compound & space group & system & method & remark & result \\
\hline
amorphous In-Ga mixed oxide with a molar In-to-Ga ratio of 1:2 & - & O atom (bonded to 2 In and 2 Ga; 2.80 Å from the defect) at an O vacancy (charge +2; the missing O was bonded to 2 In and 1 Ga; nearest metals In at 2.1 Å, Ga at 2.2 Å, In at 2.5 Å, In at 2.9 Å and In at 3.1 Å) & LAK on r2SCAN geometries & such values missed their lab check; a learned potential made the glass; includes a lasting rearrangement of the glass & ¹⁷O quadrupole coupling constant (C_Q) 3.13 MHz \\
TiN (titanium nitride) & Fm$\bar{3}$m & atomic nitrogen adsorbed on the (100) surface, unreconstructed, with the step along [010], on the vicinal (501) surface with terraces 10.5 Å wide, one N per 8.4 Å of step, with N at the step, bonded to 1 N of the terrace, 1 Ti of the step's foot and 1 Ti of the terrace & GGA-PBEsol & - & height relative to the unrelaxed step edge -0.93 Å; lateral distance from the unrelaxed step edge (positive towards the lower terrace) 3.70 Å; nearest-neighbor N-N distance 1.38 Å \\
free-standing slab model of the anatase (I41/amd) TiO$_{2}$ (101) surface containing 6 cation layers & - & bare 2×1 supercell of 39 Å² with 1 Si substituting for Ti, dopants in cation layer 2 from the surface & r2SCAN on r2SCAN+rVV10 geometries & not checked against measurements & solution energy (taking up α-cristobalite and giving off rutile TiO2) 0.964 eV per Si; change in vacuum-level offset upon doping (face nearer the dopants minus far face) 0.00 eV \\
Pd_3/ML-MoTe$_{2}$ (ML = monolayer) & - & putative global minimum, unreacted with the surface & GGA-PBEsol & the same calculation in r2SCAN+rVV10 missed its lab check; a much lower form may have been missed; rests on an intact structure that is metastable against reacting with the surface & −E$_{form}$ per atom of the adsorbed cluster, relative to isolated adatoms (positive = stable) 0.13 eV; ΔE for detaching one adatom to infinite separation on the surface 0.59 eV; formation energy per atom relative to the bulk metal 1.36 eV; binding energy per atom relative to free atoms (positive = bound) 3.09 eV \\
hydroxylated wurtzite ZnO(10-10), with 3.0 terminal OH, 3.0 bridging OH and 3.0 H2O per nm² & - & reaction O-H* + SiCl4 → O-SiCl3* + HCl (first ligand exchange), 1.34 nm² cell & HSE06-D3(BJ)//r2SCAN+rVV10 & not checked against measurements; a surface atom is also pulled from its site & energy change on going from the separated reactants to the separated products 0.35 eV; desorption energy of the volatile product 0.53 eV \\
InAs (indium arsenide) & F$\bar{4}$3m & tensile loading in the [210] direction, uniaxial stress state & r²SCAN & - & lateral strain ε$_{lat}$ parallel to [001] at 26.2% axial extension -19.0 %; lateral strain ε$_{lat}$ parallel to [001] at 27.5% axial extension -22.2 % \\
IM2 (aqueous Si–Ge cleavage by OH⁻, SiH$_{2}$(GeH$_{3}$)-GeH$_{3}$ cluster model of SiGe) & - & 2 further explicit waters, etchant at 1 mol/L, associative path; at this point: with the bond broken and a new group on the center & B3LYP-D4/C-PCM & - & length of the Si–Ge bond to the leaving group 4.103 Å; new-bond length d(Si–O) 1.668 Å; angle subtended at the central atom by the added group and the leaving group 50 degrees \\
HfSiO$_{4}$ (hafnium silicate) & I4$_{1}$/amd & La–La complex (La$_{Hf}$–La$_{Hf}$), charge -1, spin 1/2, about C2h symmetry, nucleus: Hf with 8 O at 2.07 to 2.33 Å, 4.51 Å from the atom with the most spin, mean of 2 alike & DD-PBE0 on HSE06 geometries & the isotropic part lacks core polarization & ¹⁷⁷Hf isotropic hyperfine parameter a$_{iso}$ -0.45 MHz; axial part (A∥ − A$_{iso}$)/2 of the ¹⁷⁷Hf hyperfine tensor 1.57 MHz \\
single Cr atom on suspended pristine graphene, 2% biaxial tension applied & - & at the energy maximum along the penetration reaction coordinate & r2SCAN+rVV10 & - & distance from the sheet's mid-plane 0.25 Å; q$_{Bader}$(Cr) 1.33 e; atomic moment of chromium by Hirshfeld analysis 2.43 μB; net spin magnetization 2 μB; shortest Cr–C interatomic distance 1.87 Å; energy cost of deforming the sheet 12.68 eV \\
bare MgO(100) & - & one impact of a neutral 50 eV Ar atom, incident along the normal, on a line that passes 0.62 Å from O at the top and 1.48 Å from Mg at the top, slab at 0 K, depths below the host's highest atom, negative above it & r2SCAN molecular dynamics & one trajectory, not a mean & PE gain (t = 0.8 fs) -0.03 eV; PE gain (t = 5 fs) -0.01 eV; PE gain (t = 9.2 fs) 0.41 eV; PE gain (t = 13.4 fs) 3.35 eV; PE gain (t = 18 fs) 13.05 eV; PE gain (t = 20.1 fs) 16.57 eV \\
alpha-quartz silica & - & Mg–N complex (Mg$_{Si}$–N$_{O}$), lowest-energy configuration for each charge state & DD-r2SCAN & not checked against measurements & trace of the relaxation volume tensor for q = +2, E$_{F}$ at the VBM 5.4 Å3; defect relaxation volume in charge state +2 at E$_{F}$ = E$_{CBM}$ 46.7 Å3 \\
reactant complex of the gas-phase abstraction Ru(cod)(CO)3 + NH2 → Ru(cyclo[CH2CH2CHCHCH2CHCHCH])(CO)3 + NH3 & - & doublet; cod: 1,5-cyclooctadiene & ωB97X-D3(BJ) & - & S$_{rel}$ (298 K, 1 bar, separated reactants as zero) -105.4 J/(mol K); total Hirshfeld charge of the reactant 1 fragment -0.02 e; N$_{α}$ − N$_{β}$ on the first reactant fragment 0.01 \\
ordered In$_{0.125}$Al$_{0.875}$N & Cm & Ce substituting for Al (Ce$_{Al}$), alloy with ordered site occupancy, 2a crystallographic site with 4 adjacent nitrogen atoms, 1.91 Å away on average & r²SCAN & - & nearest-neighbour distance d$_{NN}$ of Ce (neighbour: N), charge +1 2.17 Å; off-centre displacement of the Ce atom at charge +1 0.06 Å; nearest-neighbour distance d$_{NN}$ of Ce (neighbour: N), charge 0 2.25 Å; off-centre displacement of the Ce atom at charge 0 0.04 Å \\
near-surface diffusion of N away from the bulk in Ni/Si-terminated NiSi(010) & - & b < a < c, N adlayer at 5.2 nm⁻² (3/cell), most weakly held adatom, most stable subsurface site (≤ 2.15 Å) to most stable surface site, coadsorbed atoms left on the surface & RPBE + harmonic transition-state theory on rescaled rev-vdW-DF2 geometries and vibrations & not checked against measurements & decimal logarithm of the rate constant k in reciprocal seconds at 200 °C 11.6; decimal logarithm of the rate constant k in reciprocal seconds at 300 °C 11.9; decimal logarithm of the rate constant k in reciprocal seconds at 400 °C 12.1 \\
diamond(100)-(2×1) with H on both atoms of every dimer, one each & - & etch step F2(g) → 2 F (near the surface, with no covalent bond to it), with none of the surface's bonds parted, where those two aren't free atoms, but lie 1.9 Å apart as the molecule's anion (the first reaction of F2 near the C-C dimer bond of (*C)2(*CH)CH), 1.01 nm² surface cell & r2SCAN+rVV10 & the gas has taken charge in one state, which semilocal DFT tends to put too low & ZPVE correction to ΔE$_{rxn}$ (product relative to separated reactants) -0.03 eV \\
InGaZnO$_{4}$ (IGZO) & P2/m & Zn–vacancy complex (Zn$_{Ga}$–V$_{O}$), Ga and Zn ordered in rows, charge 0, spin 1/2, on the O site with 2 Ga and 2 Zn at a mean 1.99 Å, about Cs symmetry, nucleus: In with 6 O at 2.15 to 2.21 Å, 3.57 Å from the atom with the most spin, mean of 2 alike & HSE & this charge is never the stable one; the isotropic part lacks core polarization & smallest-magnitude principal component of the indium-115 hyperfine interaction 58.9 MHz; A(¹¹⁵In) principal value (second largest in magnitude) 59.0 MHz; largest-magnitude principal value of the ¹¹⁵In hyperfine tensor 62.0 MHz \\